First-principles data

| formula | symmetry | method | result |
|---|---|---|---|
| RbTl2SbF6 | P1 | r²SCAN+rVV10 | density 6.12 g/cc; atomisation energy per atom 3.75 eV per atom |
| Ag2Ba2Se3 | R-3m | PBE | average volume per atom 29.8 Å3/atom |